DFT results

Calculations on V_O in a-In-Ga-Zn-O (In:Ga:Zn = 5:1:3) (168-atom cell, configuration 5) with HSE06 (relaxed in HSE06) (remark: a learned potential made the glass; not checked against measurements; the RPA puts such levels lower in energy; corrected for the glass's own relaxation) yield a transition level below conduction band (+2/0, between each charge's most stable site) of -0.32 eV.
Calculations on a peroxide center from intrinsic hole trapping (q = +2) in amorphous indium-gallium-zinc oxide with a metal atom ratio of 2:1:3 (averaged over sites at the valence band maximum) with DD-PBE0 (remark: a learned potential made the glass; not checked against measurements, and a related check on crystals missed) yield a transition level below conduction band (+2/0) of 1.78 eV and a transition level above valence band (+2/0) of 1.22 eV.